First-principles data

At the DFT (PBEsol) level, ordered Ga₀.₅Al₀.₅Ni (#225) shows a bulk modulus of 176 GPa.
According to DFT (PBEsol), α-cobalt (#194) has a bulk modulus of 245 GPa. In the lab, it shows a bulk modulus of 190.1 GPa (single crystal, from single-crystal elastic constants).